DFT results

Task: estimate the HSE06 result for Rb<sub>4</sub>PbPa<sub>3</sub>O<sub>12</sub> [Im-3m, #229].
Answer: computed E<sub>gap</sub> 0.00 eV

Q: What does HSE06 give for Cu<sub>2</sub>Ge<sub>2</sub>AsP<sub>3</sub> [C2, #5]?
A: The computed E<sub>gap</sub> is 0.00 eV.

Task: estimate the r2SCAN result for TiRu<sub>4</sub>Al<sub>3</sub> [I4/mmm, #139].
Answer: computed E<sub>gap</sub> 0.00 eV

Q: What does HSE06 give for Ca<sub>2</sub>PdF<sub>6</sub> [P4<sub>2</sub>/mnm, #136]?
A: The computed E<sub>gap</sub> is 4.28 eV.

Q: What does r2SCAN+rVV10 give for monoclinic RbK2Tl3I6 [C2/m]?
A: The computed E<sub>gap</sub> is 3.37 eV.

Q: What does HSE06 give for KCdVCl<sub>6</sub> [Cc, #9]?
A: The computed E<sub>gap</sub> is 3.05 eV.

Q: What does HSE06 give for CaPdO<sub>3</sub> [P2<sub>1</sub>/m, #11]?
A: The computed E<sub>gap</sub> is 1.77 eV.

Task: estimate the HSE06 result for SrCr<sub>6</sub>S<sub>8</sub> [R-3, #148].
Answer: computed E<sub>gap</sub> 0.69 eV

Q: What does HSE06 give for K<sub>3</sub>Ag<sub>2</sub>NiBr<sub>9</sub> [P2<sub>1</sub>/m, #11]?
A: The computed E<sub>gap</sub> is 0.00 eV.

Q: What does r2SCAN+rVV10 give for Fr<sub>2</sub>PdP<sub>2</sub> [Cmcm, #63]?
A: The computed E<sub>gap</sub> is 1.02 eV.

Task: estimate the HSE06 result for Zr<sub>2</sub>RuPt<sub>3</sub>Si<sub>4</sub> [P-4m2, #115].
Answer: computed E<sub>gap</sub> 0.00 eV

Task: estimate the HSE06 result for C<sub>9</sub>H<sub>9</sub>FN<sub>2</sub>O [P-1, #2].
Answer: computed E<sub>gap</sub> 3.86 eV